DFT results

| Formula | System | Method | Remark | Result |
|---|---|---|---|---|
| a-SiO$_{2}$ functionalized with OH at 4.1 groups/nm² | C atom (in C2H5Ga; bonded to 2 H, C and Ga) of the adsorbed product of the step O-H* + O-GaEt2* → (O)2GaEt* + C2H6 (earlier: GaEt3 binds at O-H and loses Et as C2H6), coverage 0.69 per nm² | r²SCAN on r²SCAN+rVV10 geometries | one small patch, and a learned potential made the glass; the surface is metastable, as it has a lower form; the product may have lower forms | ground-state Bader charge of C -0.37 e; Bader charge on C in the core-hole state, including the charge of the hole -1.18 e; Bader electron gain ΔN of the adsorbate in response to core ionization (overestimates the transferred charge) 0.21 |
| Si(100)-(2×1), with one Cl on each dimer atom | C atom (in C6H10; bonded to 2 C, and to Cl of the surface) of reacted 3-hexyne (turned into C6H10Cl (with Cl from the slab, on Si)), coverage 0.85 per nm² | r²SCAN on r²SCAN+rVV10 geometries | other products may be lower | ground-state Bader charge of C -0.17 e; Bader charge on C in the core-hole state, including the charge of the hole -0.96 e; Bader electron gain ΔN of the adsorbate in response to core ionization (overestimates the transferred charge) 0.73 |
| Mo(110)-(2×1)-O (θ = 1/2, 3-fold hollow sites) | C atom (in CO; bonded to O, and to 3 Mo of the surface) of reacted W(CO)6 (split into C5O5W (on Mo and O) and CO (on Mo)), coverage 0.89 per nm² | r²SCAN on r²SCAN+rVV10 geometries | other products may be lower | ground-state Bader charge of C 0.61 e; Bader charge on C in the core-hole state, including the charge of the hole -0.06 e; Bader electron gain ΔN of the adsorbate in response to core ionization (overestimates the transferred charge) 1.13 |
| clean (0001) surface of ruthenium | C atom (in C6H7; bonded to 3 C, and to Ru of the surface) of reacted Pt(MeCp)Me3 (split into C2H6Pt (on Ru), C6H7 (on Ru) and CH3 (on Ru)), coverage 0.99 per nm² | r²SCAN on r²SCAN+rVV10 geometries | other products may be lower | ground-state Bader charge of C -0.10 e; Bader charge on C in the core-hole state, including the charge of the hole -1.16 e; Bader electron gain ΔN of the adsorbate in response to core ionization (overestimates the transferred charge) 0.89 |
| hydroxylated monoclinic HfO$_{2}$ ($\bar{1}$11) facet with 2.3 terminal OH and 2.3 μ-OH groups per nm² | C atom (bonded to 2 H, C and Al; C-C 1.54 Å, C-Al 1.98 Å) of intact adsorbed AlEt3, coverage 0.76 per nm² | r²SCAN on r²SCAN+rVV10 geometries | a bond of the surface opens | ground-state Bader charge of C -0.61 e; Bader charge on C in the core-hole state, including the charge of the hole -1.29 e; Bader electron gain ΔN of the adsorbate in response to core ionization (overestimates the transferred charge) 0.12 |
| β-Si$_{3}$N$_{4}$(0001) slab terminated by 6.0 NH$_{2}$ and 6.0 NH per square nanometer of surface | C atom (bonded to 3 F and C; C-F 1.34 to 1.35 Å, C-C 1.53 Å) of intact adsorbed hexafluoroacetylacetone (enol), coverage 0.67 per nm² | r²SCAN on r²SCAN+rVV10 geometries | at best metastable, as a reacted form is lower | ground-state Bader charge of C 1.78 e |
| amorphous Al2O3 with 7.2 OH per nm² | C atom (bonded to 3 H and Al; one of 2 alike) of intact adsorbed AlMe2Cl, coverage 0.90 per nm² | r²SCAN on r²SCAN+rVV10 geometries | one small patch, and a learned potential made the glass; the surface is metastable, as it has a lower form; a bond of the surface opens | ground-state Bader charge of C -0.65 e; Bader charge on C in the core-hole state, including the charge of the hole -1.35 e; Bader electron gain ΔN of the adsorbate in response to core ionization (overestimates the transferred charge) 0.07; spread of the C 1s initial-state shifts across like atoms (highest minus lowest) 0.21 eV |